Computed values

compound  functional  remark  RI  birefringence δ  lab value
indium monophosphide  PBE  of the electrons alone, at long wavelengths  3.44  0.000  refractive index = 3.21 (at 1300 nm)